Computed values

r2SCAN+U shifted to the HSE06 gap gives KNiInF6 (P-31c) a n(E ⊥ c) at 589 nm of 1.45 and a refractive index n in the crystallographic c direction at λ = 589 nm of 1.42.
r2SCAN+rVV10 gives C8H8Br2O (P2_1) an electron density-of-states effective mass of 10 m₀, a CB effective density of states at 300 K of 8.1e+20 per cm³, an energy separation between the two lowest conduction bands of 0.00 eV, a mh of 3.5 m₀, a hole density-of-states effective mass of 7.8 m₀ and an effective valence band density of states (300 K) of 5.4e+20 per cm³.
DFT-r2SCAN predicts that NdCo3Ga2 (P6/mmm) (remark: 4f levels left out) has a theoretical band-gap energy of 0.00 eV.
r2SCAN with spin–orbit coupling predicts that Mg4SnSi (P4/mmm) has a valence-band ΔSO of 0.28 eV, a hole-band spin splitting of 0.00 meV, a linear-in-k valence-band spin-splitting parameter of 0.00 eV Å, a spin splitting ΔCB of 0.00 meV and a k-linear conduction-band spin-splitting coefficient of 0.00 eV Å.
DFT-r2SCAN gives Zr3NiRhIrAl3 (P-6) a Zr 4d partial density of states at the Fermi level per eV per Zr atom of 0.52, a Ni 3d partial density of states at the Fermi level per eV per Ni atom of 0.33, a Rh 4d partial density of states at the Fermi level per eV per Rh atom of 0.38, an Ir 5d partial density of states at the Fermi level per eV per Ir atom of 0.39 and an Al 3p partial density of states at the Fermi level per eV per Al atom of 0.33.
DFT-r2SCAN predicts that PrSi2 (praseodymium disilicide) (I4_1/amd) has a rigidity modulus of 34.0 GPa, an elastic modulus (E) of 89.9 GPa, a Poisson's ratio of 0.32, a calculated density of 5.15 g cm⁻³, a hydrostatic bulk modulus of 82.1 GPa and an elastic anisotropy index Aᵁ of 0.24. Experiment gives PrSi2 (I41/amd) a density of 5.46 g/cm³ (tetragonal, 298 K).
DFT-r2SCAN gives K2MoAs2O9 (P2_1/c) an electron density-of-states effective mass of 7.7 m₀, a CB effective density of states at 300 K of 5.4e+20 per cm³, an energy separation between the two lowest conduction bands of 0.00 eV, a mh of 11 m₀, a hole density-of-states effective mass of 17 m₀ and an effective valence band density of states (300 K) of 1.8e+21 per cm³.
DFT-r2SCAN gives YZr2Ag (P4mm) a compression modulus of 80 GPa.
DFT-r2SCAN predicts that LiGaSi2O6 (C2/c) has an elastic modulus c46 of 7.4 GPa.
DFT-r2SCAN predicts that Y2Pt3Zn (Fmmm) has an Y 4d partial density of states at the Fermi level per eV per Y atom of 0.75, a Pt 5d partial density of states at the Fermi level per eV per Pt atom of 0.31 and a Zn 3d partial density of states at the Fermi level per eV per Zn atom of 0.012.
DFT-r2SCAN gives Nb4Ru7Ge6 (Im-3m) an avg. Bader charge (Nb) of 1.38 e, an avg. Bader charge (Ru) of -0.59 e and an avg. Bader charge (Ge) of -0.23 e.
r2SCAN with spin–orbit coupling predicts that CaBi2Se4 (Cmcm) has a hole-band spin splitting of 0.00 meV, a linear-in-k valence-band spin-splitting parameter of 0.00 eV Å, a spin splitting ΔCB of 0.00 meV and a k-linear conduction-band spin-splitting coefficient of 0.00 eV Å.